{"compound": "amorphous InGaZnO4 of low density (4.75 g/cm³)", "system": "O atom (bonded to 1 In, 1 Ga and 1 Zn; 3.94 Å from the defect) at an O vacancy holding two H (charge +2; as one H on metal and a hydroxyl; the missing O was bonded to 2 In, 1 Ga and 1 Zn; nearest metals Zn at 2.0 Å, Ga at 2.1 Å, In at 2.6 Å, In at 2.7 Å and Ga at 3.3 Å)", "method": "LAK on r2SCAN geometries", "remark": "such values missed their lab check; a learned potential made the glass", "C_Q(¹⁷O) [MHz]": 5.17}